Computed values

formula & symmetry & system & method & DOS within ~0.2 eV of E$_F$ [states/eV per atom] \\
\hline
Au$_3$Pd$_2$La$_3$ & #63 & (010) surface plane, 10.5 Å film & WC & 0.718 \\